Computed values

## amorphous SiO$_2$ sandwiched between TiN(001) electrodes with 1.7 additional O atoms/nm², Ti atom (bonded to 5 N at 2.01 to 2.16 Å and 1 F at 2.21 Å; bonded to the added F; in the electrode's outer plane) at F on O's site (2.0 Å into the amorphous SiO2 from the electrode's outer plane) in a stack
PBEsol ΔSCF on r²SCAN geometries results
remark: atoms' shifts narrowly missed their lab check; one small model of the interface
Ti 2p BE shift vs. the same atom without the defect: 0.21 eV
Ti 2p core-level shift in the initial-state approximation, with respect to the same atom in the absence of the defect: 0.27 eV
final-state contribution to the Ti 2p core-level shift relative to the same atom without the defect: -0.06 eV